{"compound": "Hf3Zr2C2N3", "space_group": "C2/m", "system": "Ti substituting for Hf (next to 3 C and 3 N), 1 in 9", "method": "r2SCAN meta-GGA", "density of states within about 0.4 eV of the Fermi level [states/eV per atom]": 0.224}
{"compound": "TiFeNiAl", "space_group": "F-43m", "method": "MS-PBEl", "density of states within about 0.4 eV of the Fermi level [states/eV per atom]": 0.426, "spin polarisation near the Fermi level [%]": 67.23, "largest spin moment on one atom [μB]": 0.968}
{"compound": "TiMoCu", "space_group": "P4/nmm", "system": "tantalum dopant on a titanium site, 1 of 8 replaced", "method": "r2SCAN meta-GGA", "density of states within about 0.4 eV of the Fermi level [states/eV per atom]": 0.520}
{"compound": "ordered W0.75Mo0.25C", "space_group": "P-6m2", "method": "r2SCAN meta-GGA", "density of states within about 0.4 eV of the Fermi level [states/eV per atom]": 0.162}